{"compound": "Mg7Ba6H26", "space_group": "Immm", "method": "r2SCAN meta-GGA", "average phonon frequency of the Ba atoms [cm⁻¹]": 87, "average phonon frequency of the Mg atoms [cm⁻¹]": 246, "average phonon frequency of the H atoms [cm⁻¹]": 882}
{"compound": "AgInF4", "space_group": "P21/c", "method": "r2SCAN meta-GGA", "mean on-site force constant Φii of Ag [N/m]": 61, "mean on-site force constant Φii of In [N/m]": 334, "mean on-site force constant Φii of F [N/m]": 106}
{"compound": "Cd3HgTe4", "space_group": "P-43m", "method": "r2SCAN meta-GGA", "temperature coefficient of the conduction band edge at 300 K (fixed lattice) [meV/K]": -0.02, "conduction band edge shift due to zero-point motion in a fixed cell [meV]": -10, "fixed-lattice ΔE_CBM(300 K) [meV]": -13}
{"compound": "zinc-blende indium arsenide", "system": "T/K = 600", "method": "r2SCAN+rVV10", "third- to second-order force ratio F3/F2 in percent at classical thermal displacements": 27, "four-phonon scattering as a percentage of all scattering of heat-carrying phonons": 37, "tunnelling contribution as a percentage of thermal conductivity": 1}
{"compound": "Cu2Bi2O2SeS", "space_group": "P4mm", "system": "n-type conduction", "method": "HSE06 + SOC", "S (300 K, doping 1e+18 cm⁻³) [μV K⁻¹]": -343, "S (300 K, doping 1e+19 cm⁻³) [μV K⁻¹]": -166, "S (300 K, doping 1e+20 cm⁻³) [μV K⁻¹]": -74}
{"compound": "SbP5", "space_group": "Cm", "method": "r2SCAN+rVV10 and r2SCAN", "remark": "signs depend on the cell's orientation", "piezoelectric coefficient e11 [C m⁻²]": -0.54, "piezoelectric coefficient e12 [C m⁻²]": -0.15, "piezoelectric coefficient e13 [C m⁻²]": 0.00, "piezoelectric coefficient e15 [C m⁻²]": -0.01, "piezoelectric coefficient e24 [C m⁻²]": -0.01, "piezoelectric coefficient e26 [C m⁻²]": -0.06}
{"compound": "SrNa2P4O12", "space_group": "P4/nbm", "system": "free holes", "method": "r2SCAN + SOC", "S (900 K, doping 1e+18 cm⁻³) [μV K⁻¹]": 769, "S (900 K, doping 1e+19 cm⁻³) [μV K⁻¹]": 571, "S (900 K, doping 1e+20 cm⁻³) [μV K⁻¹]": 374, "S (900 K, doping 1e+21 cm⁻³) [μV K⁻¹]": 188}
{"compound": "CdMgTeSe", "space_group": "I212121", "system": "free holes", "method": "r2SCAN + SOC", "S (900 K, doping 1e+18 cm⁻³) [μV K⁻¹]": 704, "S (900 K, doping 1e+19 cm⁻³) [μV K⁻¹]": 507, "S (900 K, doping 1e+20 cm⁻³) [μV K⁻¹]": 316, "S (900 K, doping 1e+21 cm⁻³) [μV K⁻¹]": 153}
{"compound": "strontium lutetium oxide", "space_group": "Cmcm", "system": "free holes", "method": "r2SCAN + SOC", "S (600 K, doping 1e+18 cm⁻³) [μV K⁻¹]": 745, "S (600 K, doping 1e+19 cm⁻³) [μV K⁻¹]": 547, "S (600 K, doping 1e+20 cm⁻³) [μV K⁻¹]": 350, "S (600 K, doping 1e+21 cm⁻³) [μV K⁻¹]": 165}
{"compound": "Zn2GeSiN4", "space_group": "P21", "method": "r2SCAN meta-GGA", "elastic constant C44 [GPa]": 106, "elastic constant C55 [GPa]": 119, "elastic constant C66 [GPa]": 93.0, "elastic constant C15 [GPa]": -0.8, "elastic constant C25 [GPa]": -2.9, "elastic constant C35 [GPa]": -1.1}
{"compound": "Bi3CuS5", "space_group": "C2/m", "method": "HSE06 + SOC", "intrinsic thermopower at 300 K with a scattering rate proportional to the density of states [μV K⁻¹]": -18, "intrinsic thermopower at 600 K with a scattering rate proportional to the density of states [μV K⁻¹]": -79, "intrinsic thermopower at 900 K with a scattering rate proportional to the density of states [μV K⁻¹]": -114}
{"compound": "Cu3ScS3", "space_group": "R-3", "system": "holes", "method": "HSE06 + SOC", "maximum PF/τ at 300 K [×10¹⁰ W/(m K² s)]": 18, "maximum PF/τ at 600 K [×10¹⁰ W/(m K² s)]": 43, "maximum PF/τ at 900 K [×10¹⁰ W/(m K² s)]": 67}
{"compound": "BaCo2Si2O7", "space_group": "C2/c", "system": "at 600 K", "method": "r2SCAN+U", "κL [W/(m K)]": 1.2, "lattice thermal conductivity κl in the absence of isotopic disorder [W/(m K)]": 1.2, "lattice thermal conductivity κL for 100 nm grains [W/(m K)]": 1.1, "phonon thermal diffusivity Dph [mm²/s]": 0.42, "constant-volume volumetric heat capacity ρc_v [MJ/(m³ K)]": 2.78, "heat-capacity-weighted anharmonic phonon linewidth as a percentage of frequency": 6.8}
{"compound": "Al3Cu2", "space_group": "P-3m1", "method": "r2SCAN meta-GGA", "resistivity ρ at 300 K [μΩ cm]": 6.6}
{"compound": "ZnCdSi2As4", "space_group": "I-4", "system": "free holes", "method": "HSE06 + SOC", "peak thermoelectric power factor per relaxation time at 300 K for a thermopower magnitude of 100 μV/K or more [×10¹⁰ W/(m K² s)]": 8.7, "peak thermoelectric power factor per relaxation time at 600 K for a thermopower magnitude of 100 μV/K or more [×10¹⁰ W/(m K² s)]": 35}
{"compound": "K2SiAs2", "space_group": "Ibam", "system": "holes", "method": "r2SCAN + SOC", "S (600 K, doping 1e+18 cm⁻³) [μV K⁻¹]": 661, "S (600 K, doping 1e+19 cm⁻³) [μV K⁻¹]": 463, "S (600 K, doping 1e+20 cm⁻³) [μV K⁻¹]": 270, "S (600 K, doping 1e+21 cm⁻³) [μV K⁻¹]": 95}
{"compound": "Dy3Si2O6Cl5", "space_group": "C2/m", "method": "r2SCAN meta-GGA", "remark": "has imaginary modes; without LO-TO splitting", "highest optical phonon frequency at Γ [cm⁻¹]": 1140}
{"compound": "cubic aluminum antimonide", "method": "r2SCAN+rVV10 and r2SCAN", "largest squared electromechanical coupling factor for thickness-shear vibration [%]": 0.2, "maximum e31,f [C m⁻²]": 0.09, "largest piezoelectric energy harvesting (PEH) figure of merit [GPa]": 0.1}
{"compound": "sodium bifluoride", "space_group": "Pnnm", "measured": "NaHF2 (R-3m): highest zone-centre phonon 1500 cm⁻¹ (A2u, HF2 asymmetric stretch, broad band, vibrational and neutron spectroscopy)", "method": "r2SCAN meta-GGA", "remark": "without LO-TO splitting", "highest optical phonon frequency at Γ [cm⁻¹]": 1512}
{"compound": "MnPO3F·2H2O", "space_group": "P-1", "method": "r2SCAN+U+rVV10 and HSE06", "static dielectric constant κ": 6.0}
{"compound": "La2SiO5", "space_group": "C2/c", "system": "at 600 K", "method": "r2SCAN meta-GGA", "lattice thermal conductivity along the a axis [W/(m K)]": 1.3, "lattice thermal conductivity along the b axis [W/(m K)]": 0.98, "lattice part of the thermal conductivity along c [W/(m K)]": 1.1}
{"compound": "2H-molybdenum ditelluride", "space_group": "P63/mmc", "method": "r2SCAN + SOC", "remark": "The undoped crystal's own electrons and holes change the coefficient by 10 μV/K or more up to 10¹⁹ per cm³ at 900 K, and the second set's often at heavier doping and lower temperature too. Those values, of which some even have their sign reversed, hang on the gap, and on giving electrons and holes the same relaxation time. r2SCAN usually makes a gap too narrow. HSE06 gives these bands a gap of 1.15 eV", "intrinsic thermopower at 600 K with a scattering rate proportional to the density of states [μV K⁻¹]": -239, "intrinsic thermopower at 900 K with a scattering rate proportional to the density of states [μV K⁻¹]": -136}
{"compound": "VZnAsO6", "space_group": "P-31c", "method": "r2SCAN + SOC", "intrinsic thermopower at 900 K with a scattering rate proportional to the density of states [μV K⁻¹]": -789}
{"compound": "Li4CaB2O6", "space_group": "Pnnm", "system": "n-type conduction", "method": "r2SCAN + SOC", "S (600 K, doping 1e+18 cm⁻³) [μV K⁻¹]": -529, "S (600 K, doping 1e+19 cm⁻³) [μV K⁻¹]": -333, "S (600 K, doping 1e+20 cm⁻³) [μV K⁻¹]": -152, "S (600 K, doping 1e+21 cm⁻³) [μV K⁻¹]": -38}
{"compound": "CuTmGe", "space_group": "P63/mmc", "method": "r2SCAN + SOC", "remark": "The undoped crystal's own electrons and holes change the coefficient by 10 μV/K or more up to 10²¹ per cm³ at 300 K, up to 10²¹ at 600 K and up to 10²¹ at 900 K, and the second set's often at heavier doping and lower temperature too. Those values, of which some even have their sign reversed, hang on the overlap, and on giving electrons and holes the same relaxation time. r2SCAN can close a real gap. In the DFT code and without spin-orbit coupling, HSE06 gives these bands no gap", "S_undoped(300 K) [μV K⁻¹]": -12, "S_undoped(600 K) [μV K⁻¹]": -24, "S_undoped(900 K) [μV K⁻¹]": -32}
{"compound": "Zn4KP3", "space_group": "R-3m", "system": "n-type conduction", "method": "HSE06 + SOC", "S (600 K, doping 1e+18 cm⁻³) [μV K⁻¹]": -651, "S (600 K, doping 1e+19 cm⁻³) [μV K⁻¹]": -453, "S (600 K, doping 1e+20 cm⁻³) [μV K⁻¹]": -256, "S (600 K, doping 1e+21 cm⁻³) [μV K⁻¹]": -70}
{"compound": "Na3As-type lithium phosphide", "method": "r2SCAN meta-GGA", "highest phonon frequency ω_max [cm⁻¹]": 527, "highest zone-center longitudinal optical phonon frequency [cm⁻¹]": 500, "centroid of the phonon DOS [cm⁻¹]": 305, "Debye temperature from the first moment of the phonon density of states [K]": 584, "max. phononic bandgap width [cm⁻¹]": 0, "vibrational energy at 0 K [meV/atom]": 56.6}
{"compound": "BeMgTe2", "space_group": "I-42d", "system": "T/K = 300", "method": "r2SCAN+rVV10", "phonon frequency below which 50% of the heat is carried for a grain size of 100 nm [cm⁻¹]": 71, "phonon frequency below which 90% of the heat is carried for a grain size of 100 nm [cm⁻¹]": 109}
{"compound": "TiBaTeO6", "space_group": "P312", "system": "free holes", "method": "HSE06 + SOC", "maximum PF/τ at 300 K [×10¹⁰ W/(m K² s)]": 15, "maximum PF/τ at 600 K [×10¹⁰ W/(m K² s)]": 20, "maximum PF/τ at 900 K [×10¹⁰ W/(m K² s)]": 21}
{"compound": "SnIn2ZnP4", "space_group": "I-42m", "method": "HSE06 + SOC", "undoped conductivity σ along lattice vector a divided by scattering time τ at 900 K [×10¹⁸ per Ω m s]": 0.00067, "conductivity-to-relaxation-time ratio (undoped, c direction, 900 K) [×10¹⁸ per Ω m s]": 0.00061}
{"compound": "AgBS2", "space_group": "R3c", "method": "r2SCAN meta-GGA", "remark": "signs depend on the cell's orientation", "r22 [pm/V]": -2.45, "r51 [pm/V]": 2.34, "r13 [pm/V]": 1.20, "r33 [pm/V]": -0.79}
{"compound": "FeSeO4F", "space_group": "P-1", "system": "T/K = 300", "method": "r2SCAN+U", "third- to second-order force ratio F3/F2 in percent at classical thermal displacements": 16, "four-phonon scattering as a percentage of all scattering of heat-carrying phonons": 18, "tunnelling contribution as a percentage of thermal conductivity": 10}